Simulation summary

Calculations on Co2Si on Si(111), with segregated Zr with r2SCAN with HSE06 band edges (remark: this method failed its lab check) yield an electron barrier of 0.11 eV and a hole barrier of 1.01 eV.
With r2SCAN+rVV10, we obtain for an Al3Sc(111)/MgTiO3(10−14) stack (remark: this method failed its lab check) a work of separation of 1.17 J/m², a work of adhesion (at most twice the metal's surface energy) of 1.17 J/m² and a contact angle of 103 degrees.
Calculations on the SrTi0.75Zr0.25O3/AgSb0.5Nb0.5O3 heterojunction on a (001) AgSb0.5Nb0.5O3 substrate with a dielectric-dependent hybrid + SOC yield a hole barrier from the first layer into the second of -0.479 eV, a calculated first layer's gap of 3.718 eV and a calculated second layer's gap of 3.405 eV.
With r2SCAN+rVV10, we obtain for Pbam Y4C5(100) on F-43m CdSe(110) (remark: this method failed a lab check: work of separation) a work of separation of 1.24 J/m².
With r2SCAN+rVV10 with HSE06 band edges, we obtain for a Pb(001)/MgTiO3(0001) stack an electron barrier of 1.99 eV.
Calculations on HfN(100)/MgO(100) with r2SCAN+rVV10 (remark: this method failed a lab check: work of separation) yield a work of separation of 0.73 J/m².
With HSE06 + SOC, we obtain for the AlSb0.4375As0.5625/InP heterojunction on a (110) InP substrate an electron barrier from the first layer into the second of -0.551 eV, a hole barrier from the first layer into the second of 0.371 eV, a calculated first layer's gap of 1.565 eV and a calculated second layer's gap of 1.384 eV.
With r2SCAN meta-GGA, we obtain for a-HfO2 with an AlNi overlayer (remark: a learned potential made the glass) a work function of the parted electrode of 4.250 eV and a unrelaxed work of separation of 2.146 J/m².
Calculations on hexagonal MoTe2(0001)/Li2CeN2(0001) with r2SCAN+rVV10 with HSE06 band edges yield a valence offset (film less substrate) of -0.44 eV and a conduction offset (film less substrate) of -1.91 eV.
With HSE06 + SOC, we obtain for the Ge0.46875Si0.53125/Si heterojunction on a (110) Si0.75Ge0.25 substrate an electron barrier from the first layer into the second of -0.213 eV, a hole barrier from the first layer into the second of 0.384 eV, a calculated first layer's gap of 0.882 eV and a calculated second layer's gap of 1.052 eV.
With r2SCAN meta-GGA, we obtain for graded SiO2/Si(001) interface containing interstitial iron (1.69×10¹⁴ per cm²) (remark: an idealized interface; this method failed its lab check) a segregation energy (from the interior of Si) of 0.08 eV and a potential step from the dopant (rise of SiO2's bands against Si's) of -0.12 eV.
Calculations on SrY2O4(001)/BeS(110) with r2SCAN+rVV10 with HSE06 band edges yield a valence offset (film less substrate) of -0.41 eV and a conduction offset (film less substrate) of 0.81 eV.
Calculations on the β-Al0.75In0.5Ga0.75O3/β-Ga1.25Al0.75O3 heterojunction on a (010) β-Al1.25In0.5Ga0.25O3 substrate with a dielectric-dependent hybrid + SOC (remark: this method failed a lab check: barrier for holes) yield a hole barrier from the first layer into the second of -0.005 eV.
With r2SCAN meta-GGA, we obtain for the Si0.75Ge0.25/Si(001) heterojunction with C on an interfacial Ge or Si site (1.69×10¹⁴ per cm²) (remark: the alloy is an ordered stand-in) an energy relative to the main interface site (in place of Ge, in the interior of Si0.75Ge0.25) of 0.10 eV.
With r2SCAN with HSE06's opening, we obtain for amorphous SiO2/largely crystalline HfO2 with a mixed oxide layer of 50% Be and 50% Ce (remark: a learned potential made the glass) a calculated slab gap of 2.694 eV.
Calculations on Al3Mo on amorphous HfO2 with r2SCAN meta-GGA (remark: a learned potential made the glass; this method failed a lab check: effective work function on HfO₂) yield an effective work function of 3.454 eV.
Calculations on NbO2(101)/Si2CN4(100) with r2SCAN+rVV10 with HSE06 band edges yield a valence offset (film less substrate) of 0.82 eV and a conduction offset (film less substrate) of -3.43 eV.
Calculations on Pd13Te3(110)/cubic CdSe(110) with r2SCAN+rVV10 (remark: this method failed a lab check: work of separation) yield a work of separation of 1.27 J/m².
With HSE06 + SOC, we obtain for Al0.125Ga0.875As/In0.0625Ga0.9375As on GaAs(001) an electron barrier from the first layer into the second of -0.143 eV, a hole barrier from the first layer into the second of -0.104 eV, a calculated first layer's gap of 1.439 eV and a calculated second layer's gap of 1.191 eV.
With r2SCAN+rVV10, we obtain for 1L WS2 contacted by Pt(111) a unrelaxed work of separation of 0.923 J/m², a spacing of 2.47 Å, a work function of the contact of 5.854 eV and a change of vacuum level on adding the sheet of -0.961 eV.
Calculations on 1L-HgI2/1L-W0.25Mo0.75S2 with HSE06 with r2SCAN's spin-orbit shift yield a calculated lower sheet's gap of 2.064 eV and a calculated upper sheet's gap of 2.560 eV.
Calculations on Li2S(111)/Sr2NBr(0001) with r2SCAN+rVV10 yield a work of separation of 0.18 J/m², a shortest distance across of 2.92 Å and an interface dipole of -0.14 eV.
With r2SCAN+rVV10, we obtain for cubic CdS(110)/InAs(110) (remark: this method missed its lab check) a conduction offset (film less substrate) of 0.36 eV.
With r2SCAN+rVV10, we obtain for hexagonal NbN(10-10)/CaO2(001) a shortest distance across of 2.66 Å and an interface dipole of 0.29 eV.
Calculations on GaSe on GaS with HSE06 with r2SCAN's spin-orbit shift yield a calculated lower sheet's gap of 3.297 eV and a calculated upper sheet's gap of 2.983 eV.
Calculations on monolayer MoSi2N4 on Sc(10-10) with r2SCAN+rVV10 yield a unrelaxed work of separation of 0.491 J/m², a spacing of 2.54 Å, a work function of the contact of 3.676 eV and a change of vacuum level on adding the sheet of -0.318 eV.
Calculations on P63/mmc TaS2(0001) on P-1 HfZrO4(101) [baddeleyite (-101)] with r2SCAN+rVV10 yield a shortest distance across of 1.62 Å and an interface dipole of 0.71 eV.
Calculations on LuPd(100)/ZnAs(100) with r2SCAN+rVV10 (remark: this method failed a lab check: work of separation) yield a work of separation of 2.40 J/m².
With r2SCAN+rVV10, we obtain for YAlO3(110)/Ru(0001) (remark: this method missed its lab check) a static permittivity of the film's bulk crystal along the normal of 16.0 and an electronic permittivity of the film's bulk crystal along the normal of 3.86.
Calculations on Im-3m V(110) on F-43m BP(110) with r2SCAN+rVV10 yield a shortest distance across of 2.07 Å and an interface dipole of -0.25 eV.
Calculations on P6222 NbGe2(10-10) on F-43m SiGe(110) with r2SCAN+rVV10 with HSE06 band edges (remark: this method failed a lab check: a barrier's change between two metals on one substrate) yield an electron barrier of 0.85 eV and a hole barrier of 0.16 eV.
Calculations on 4H-SiC(000-1) with a Pt2Te3 overlayer with r2SCAN meta-GGA yield an interface energy of 0.78 J/m².